First-principles data

crystal & symmetry & system & method & remark & result \\
\hline
Ti$_{3}$SiC$_{2}$ (titanium silicocarbide) & P6$_{3}$/mmc & bound H–vacancy pair, with the vacancy on the C site,, H coordinated by 6 Ti & r²SCAN & - & H Bader charge -0.80 e; hydrogen atomic volume V from Bader partitioning 7.3 Å³ \\
one additional H atom incorporated in an amorphous Cu$_{60}$Zr$_{40}$ matrix & - & in one cell, at the highest saddle of the easiest endless path, with nearby atoms Cu 1.70, Zr 2.01, Zr 2.06 Å away & r²SCAN & a learned potential made the glass & q$_{Bader}$(H) -0.64 e; estimated hydrogen partial volume v_H 2.8 Å³; ΔM on H incorporation -0.17 Bohr magnetons; maximum host-atom displacement d$_{max}$ (found for copper) 0.39 angstrom \\
Al$_{2}$O$_{3}$ (aluminium oxide) & R$\bar{3}$c & (01$\bar{1}$2) cleavage through a layer of interstitial H, corundum-type structure, 4.1 H per nm² or 1 per primitive cell of the plane, neutral cell, cut between atomic planes 1.35 Å apart, with O outermost on both sides, with H in the crystal before cleaving & r²SCAN & - & H Bader charge -0.10 e; closest H-Al contact 1.923 angstrom; μ(H) 0.37 Bohr magnetons; expansion perpendicular to the sheet 0.06 angstrom \\
H_O (one H on an O site) in amorphous In-Al-Zn oxide with In:Al:Zn = 3:1:2 & - & net charge 0, bond lengths: H-Zn 1.85 Å, H-In 2.12/2.29 Å, closest H-O contact: 2.51 Å & r²SCAN & a learned potential made the glass & net Bader charge of H -0.50 e \\